With BLYP, we obtain for Sr2Ca2SbBiO (space group I4mm, No. 107) (+1% strain applied along the [001] axis) an energy relative to the unstrained cell of 0.432 meV/atom and a uniaxial stress, positive in tension of 0.497 GPa. With DFT-PBEsol, we obtain for the Cd-Y-Ag compound CdY2Ag (space group P4/mmm, No. 123) a density of states within about 0.2 eV of the Fermi level of 1.011 states/eV per atom, a mean Fermi velocity of 2.758 10⁵ m/s, a shear modulus (Hill average) of 26.15 GPa, a Young's modulus (Hill average) of 69.65 GPa, an elastic constant C11 of 89.78 GPa and an elastic constant C12 of 59.53 GPa. With HSE12s, we obtain for Sn2Si2Ge3C (space group Cmm2, No. 35) a calculated band gap of 0.0 eV. With PET-MAD-S 1.6+D3(BJ) (machine-learned potential), we obtain for rubidium indium bismuth iodide (Rb2InBiI6) (space group R-3, No. 148) an energy of formation of -1.2 eV per atom.